{"formula": "GaBN2", "sg": "P3m1", "xc": "r²SCANh", "theoretical energy gap [eV]": 4.59}
{"formula": "Zn4Se3O", "sg": "Cm", "xc": "GGA-PBEsol", "E_form [eV per atom]": -0.74}